DFT results

Crystal; Symmetry; Case; Functional; Remark; Result
Ge3Sb2SeTe5; Cm, no. 8; -; r²SCAN+SOC; doubtful; average DOS within approximately ±0.4 eV of the Fermi level 0.219 states/eV per atom
Co4Ni3Pt3; Cmmm, no. 65; -; HSE06; doubtful: it includes the strain energy of another functional's geometry; Co2Pt3–Co2Ni3 mixing energy (I4/mmm endmembers as reference) -45.98 meV atom⁻¹
La5SiTe4(1 1 0) slab; I4/m, no. 87; 14.2 Å slab; r2SCAN; -; "average distance from each atom to its closest neighbor 3.090 Å; extent of the slab's atomic coordinates along the surface normal 13.17 Å; shortest interatomic contact 2.891 Å"
Ag2Al; C2/c, no. 15; -; r²SCAN+SOC; doubtful: it includes the strain energy of another functional's geometry; heat of formation 0.0 eV/atom
CoPdNi2(11-20) slab; P-6m2, no. 187; 7.7 Å slab; vdW-DF-C09; -; net spin moment 0.9 Bohr magnetons per atom
NbRuCu4; F-43m, no. 216; substitutional Pd impurity at the Ru site, x_Pd = 25%; r²SCAN+rVV10; -; average DOS within approximately ±0.4 eV of the Fermi level 0.483 states/eV per atom
CuNi3Sn2Sb; Cm; -; PBEsol; -; atomic volume 16 Å³/atom
Nb4Mn3Fe; Pmmm; neutral Nb-on-Mn antisite (site 2 of 2), 32-atom cell; PBEsol; -; "mean outward NN displacement Δr around the defect 0.043 Å; largest displacement of a host atom 0.047 Å"
Ba2Au4ZnGe3; P-4m2, no. 115; -; PBEsol; -; average DOS within approximately ±0.4 eV of the Fermi level 0.446 states/eV per atom
Zr2TiCN2; P3m1, no. 156; -; PBEsol; -; average DOS within approximately ±0.4 eV of the Fermi level 0.311 states/eV per atom
Mg2NiAu4; I4/mmm, no. 139; -; PBEsol; -; average DOS within approximately ±0.4 eV of the Fermi level 0.317 states/eV per atom
SrCuZn3; Cmcm, no. 63; -; HSEsol; -; average DOS within approximately ±0.2 eV of the Fermi level 0.469 states/eV per atom